Computed values

Zr (zirconium) (space group P6$_{3}$/mmc), interstitial F atom ($\mathrm{F_{i}}$), energetically preferred site, F with 6 neighboring Zr by r²SCAN → shortest fluorine-zirconium distance 2.36 Å, distance from F to the nearest ideal Zr lattice site 2.27 Å